Simulation summary

We ran LC-ωPBE-D3(BJ)/SMD//B3LYP-D4 on the splitting of the SiHF-Si bond by H2O at a (100)-type edge atom of a water-solvated ten-atom silicon cage with dangling bonds saturated by hydrogen (+3 explicit H2O, pure H2O, associative) (remark: this method missed its lab check) and found that its ΔG(separated reactants → product complex) at 25 °C is -48.2 kJ/mol.
When NH₄⁺-assisted W–O cleavage by aqueous HF₂⁻ in the WO₂(OH)-OWO₂OH model of WO₃ (route starting with metal binding of the new group, in 1 M pre-associated etchant with 3 extra explicit solvent waters) is calculated with ωB97M-V/C-PCM//B3LYP-D4 (remark: this method missed its lab check; includes the metal's uptake of water; the metal may hold too few waters; forms with a further bridge, which can be much lower, were left out), the ΔG(separated reactants → product complex) at 25 °C is -43.8 kJ/mol.
When the aqueous cleavage of the Si-N bond of Si(NHSiH3)2F-NHSiH3 (a cluster model of silicon nitride) by HF with acetic acid (3 further explicit waters, etchant at 1 mol/L, its parts already together, associative path) is calculated with r²SCAN-D4/SMD//B3LYP-D4 (remark: this method missed its lab check), the ΔG(separated reactants → product complex) at 25 °C is -40.5 kJ/mol.
We ran LC-ωPBE-D3(BJ)/SMD//B3LYP-D4 on SiF₃–OSi(OH)₃ + H2O (aqueous Si–O cleavage assisted by HF, SiO₂ cluster model) (with 3 extra explicit water molecules and 1 M etchant, via an associative route) (remark: this method missed its lab check) and found that its ΔG(separated reactants → product complex) at 25 °C is 30.7 kJ/mol.
We ran LC-ωPBE-D3(BJ)/SMD//B3LYP-D4 on the aqueous cleavage of the Si-O bond of Si(OSiH3)(OH)2-OSiH3 (a cluster model of SiO2) by water (helped by NH4⁺) (3 further explicit waters, etchant at 1 mol/L, associative path) (remark: this method missed its lab check) and found that its ΔG(separated reactants → product complex) at 25 °C is 35.3 kJ/mol.
When the aqueous etch step in which HF cleaves the Si-O bond of SiF₂-O in the ring cluster SiF₂O(SiH₂O) used to model strained SiO₂ (with 3 extra explicit water molecules and 1 M etchant, via an associative route) is calculated with PBE0-D3(BJ)/SMD//B3LYP-D4 (remark: this method missed its lab check), the ΔG(separated reactants → product complex) at 25 °C is -98.8 kJ/mol.
When the aqueous cleavage of the Si-Ge bond of SiH(GeH3)F-GeH3 (a cluster model of SiGe) by HF2⁻ (3 further explicit waters, etchant at 1 mol/L, associative path) is calculated with ωB97M-V/C-PCM//B3LYP-D4 (remark: this method missed its lab check), the ΔG(separated reactants → product complex) at 25 °C is -91.9 kJ/mol.
When the Si-N bond-breaking reaction in wet etching of silicon nitride (modeled as a Si(NH₂)₂(OH)-NHSiH₃ cluster) by aqueous OH⁻ with N(CH₃)₄⁺ (associative reaction path, 1 M etchant as a preformed complex, 3 added explicit waters) is calculated with r²SCAN-D4/SMD//B3LYP-D4 (remark: this method missed its lab check), the ΔG(separated reactants → product complex) at 25 °C is -36.9 kJ/mol.
When the scission of the Si-N bond of Si(NHSiH₃)₂(OH)-NHSiH₃ (a Si3N4 model cluster) by HF₂⁻ in aqueous solution (with 3 extra explicit water molecules and 1 M etchant, via an associative route) is calculated with LC-ωPBE-D3(BJ)/SMD//B3LYP-D4 (remark: this method missed its lab check), the ΔG(separated reactants → product complex) at 25 °C is -25.5 kJ/mol.
When HF-mediated Si–N bond cleavage in the Si(NH₂)₃-NHSiH₃ cluster model of SiN_x in water (with 3 extra explicit water molecules and 1 M etchant, via an associative route) is calculated with r²SCAN-D4/SMD//B3LYP-D4 (remark: this method missed its lab check), the ΔG(separated reactants → product complex) at 25 °C is -84.5 kJ/mol.
We ran LC-ωPBE-D3(BJ)/SMD//B3LYP-D4 on the aqueous cleavage of the Si-N bond of Si(OH)3-NHSiH3 (a cluster model of silicon nitride) by OH⁻ (3 further explicit waters, etchant at 1 mol/L, associative path) (remark: this method missed its lab check) and found that its ΔG(separated reactants → product complex) at 25 °C is -30.1 kJ/mol.
We ran ωB97M-V/SMD//B3LYP-D4 on HF-induced splitting of Ti(OH)₃-OTi(OH)₃ (TiO₂ model cluster) at its Ti–O bond with H₃O⁺ as co-reactant under aqueous conditions (route starting with metal binding of the new group, in 1 M pre-associated etchant with 3 extra explicit solvent waters) (remark: this method missed its lab check; includes the metal's uptake of water; the metal may hold too few waters; forms with a further bridge, which can be much lower, were left out) and found that its ΔG(separated reactants → product complex) at 25 °C is -38.2 kJ/mol.
We ran PBE0-D3(BJ)/SMD//B3LYP-D4 on OH⁻ attack on a GeH(SiH₃)(OH)-SiH₃ cluster representing SiGe with Ge–Si bond rupture in aqueous medium (with 3 extra explicit water molecules and 1 M etchant, via an associative route) (remark: this method missed its lab check) and found that its ΔG(separated reactants → product complex) at 25 °C is 8.4 kJ/mol.
We ran r²SCAN-D4/SMD//B3LYP-D4 on NH₄⁺-assisted Si–O cleavage by aqueous HF₂⁻ in the Si(OSiH₃)₃-OH model of SiO₂ (associative reaction path, 1 M etchant as a preformed complex, 3 added explicit waters) (remark: this method missed its lab check) and found that its ΔG(separated reactants → product complex) at 25 °C is 0.5 kJ/mol.
We ran ωB97M-V/C-PCM//B3LYP-D4 on the cleavage of the Y–O bond by H₂O₂ (O–O bond retained) in water for the Y(OH)₂(H₂O)-OY(OH)₂(H₂O) cluster model of Y₂O₃ (with 3 extra explicit water molecules and 1 M etchant, route where the new group first attaches to the metal) (remark: this method missed its lab check; includes the metal's uptake of water; the metal may hold too few waters; forms with a further bridge, which can be much lower, were left out) and found that its ΔG(separated reactants → product complex) at 25 °C is -65.9 kJ/mol.
When the aqueous cleavage of the Si-N bond of Si(OPO(OH)2)(OH)2-NHSiH3 (a cluster model of nitride in phosphoric acid) by acid hydrolysis with H3O⁺ (with 3 extra explicit water molecules and 1 M etchant, via an associative route) is calculated with r²SCAN-D4/SMD//B3LYP-D4 (remark: this method missed its lab check), the ΔG(separated reactants → product complex) at 25 °C is -57.4 kJ/mol.